[DFT (r2SCAN)] orthorhombic Sr₃Pt₂Al₂ [Pbcm, orthorhombic]: orbital-resolved DOS at E_F for Sr 4d (eV⁻¹ per Sr atom) = 0.39, orbital-resolved DOS at E_F for Pt 5d (eV⁻¹ per Pt atom) = 0.17, orbital-resolved DOS at E_F for Al 3p (eV⁻¹ per Al atom) = 0.77
[DFT (r2SCAN)] monoclinic PdAu₈Al₂ [C2/m, monoclinic]: orbital-resolved DOS at E_F for Pd 4d (eV⁻¹ per Pd atom) = 0.38, orbital-resolved DOS at E_F for Au 5d (eV⁻¹ per Au atom) = 0.090, orbital-resolved DOS at E_F for Al 3p (eV⁻¹ per Al atom) = 0.34
[DFT (r2SCAN)] PuNi3-type GdFe₃: orbital-resolved DOS at E_F for Gd 5d (eV⁻¹ per Gd atom) = 0.32, orbital-resolved DOS at E_F for Gd 4f (eV⁻¹ per Gd atom) = 0.010, orbital-resolved DOS at E_F for Fe 3d (eV⁻¹ per Fe atom) = 0.58
[DFT (r2SCAN)] monoclinic Zr₃Cu₄Ga₂ [C2/m, monoclinic]: orbital-resolved DOS at E_F for Zr 4d (eV⁻¹ per Zr atom) = 1.16, orbital-resolved DOS at E_F for Cu 3d (eV⁻¹ per Cu atom) = 0.16, orbital-resolved DOS at E_F for Ga 4s (eV⁻¹ per Ga atom) = 0.011, orbital-resolved DOS at E_F for Ga 4p (eV⁻¹ per Ga atom) = 0.33
[DFT (r2SCAN)] CoNi [Pnma]: orbital-resolved DOS at E_F for Co 3d (eV⁻¹ per Co atom) = 0.53, orbital-resolved DOS at E_F for Ni 3d (eV⁻¹ per Ni atom) = 0.61
[DFT (r2SCAN)] orthorhombic Zr₃PbO [Cmcm, orthorhombic]: orbital-resolved DOS at E_F for Zr 4d (eV⁻¹ per Zr atom) = 0.98, orbital-resolved DOS at E_F for Pb 6s (eV⁻¹ per Pb atom) = 0.022, orbital-resolved DOS at E_F for Pb 6p (eV⁻¹ per Pb atom) = 0.22, orbital-resolved DOS at E_F for O 2p (eV⁻¹ per O atom) = 0.11
[DFT (r2SCAN)] tetragonal MgZrSb [P4/nmm, tetragonal]: orbital-resolved DOS at E_F for Zr 4d (eV⁻¹ per Zr atom) = 0.61, orbital-resolved DOS at E_F for Sb 5s (eV⁻¹ per Sb atom) = 0.001, orbital-resolved DOS at E_F for Sb 5p (eV⁻¹ per Sb atom) = 0.041
[DFT (r2SCAN)] monoclinic Hf₃VMn₈ [Cm, monoclinic]: orbital-resolved DOS at E_F for Hf 5d (eV⁻¹ per Hf atom) = 0.56, orbital-resolved DOS at E_F for V 3d (eV⁻¹ per V atom) = 0.59, orbital-resolved DOS at E_F for Mn 3d (eV⁻¹ per Mn atom) = 0.49
[DFT (r2SCAN)] orthorhombic Ni₂CrS₄ [Imma, orthorhombic]: orbital-resolved DOS at E_F for Ni 3d (eV⁻¹ per Ni atom) = 0.57, orbital-resolved DOS at E_F for Cr 3d (eV⁻¹ per Cr atom) = 0.25, orbital-resolved DOS at E_F for S 3p (eV⁻¹ per S atom) = 0.25
[DFT (r2SCAN)] rhombohedral Co₃In₂S₂ [R3̄m, rhombohedral]: orbital-resolved DOS at E_F for Co 3d (eV⁻¹ per Co atom) = 0.11, orbital-resolved DOS at E_F for In 5s (eV⁻¹ per In atom) = 0.003, orbital-resolved DOS at E_F for In 5p (eV⁻¹ per In atom) = 0.022, orbital-resolved DOS at E_F for S 3p (eV⁻¹ per S atom) = 0.033
[DFT (r2SCAN)] orthorhombic In₁₄SnSb [Amm2, orthorhombic]: orbital-resolved DOS at E_F for In 5s (eV⁻¹ per In atom) = 0.11, orbital-resolved DOS at E_F for In 5p (eV⁻¹ per In atom) = 0.31, orbital-resolved DOS at E_F for Sn 5s (eV⁻¹ per Sn atom) = 0.055, orbital-resolved DOS at E_F for Sn 5p (eV⁻¹ per Sn atom) = 0.45, orbital-resolved DOS at E_F for Sb 5s (eV⁻¹ per Sb atom) = 0.040, orbital-resolved DOS at E_F for Sb 5p (eV⁻¹ per Sb atom) = 0.42
[DFT (r2SCAN)] tetragonal BaLaCo₄As₄ [P4/mmm, tetragonal]: orbital-resolved DOS at E_F for Ba 5d (eV⁻¹ per Ba atom) = 0.40, orbital-resolved DOS at E_F for La 5d (eV⁻¹ per La atom) = 0.34, orbital-resolved DOS at E_F for La 4f (eV⁻¹ per La atom) = 0.10, orbital-resolved DOS at E_F for Co 3d (eV⁻¹ per Co atom) = 0.74, orbital-resolved DOS at E_F for As 4s (eV⁻¹ per As atom) = 0.036, orbital-resolved DOS at E_F for As 4p (eV⁻¹ per As atom) = 0.31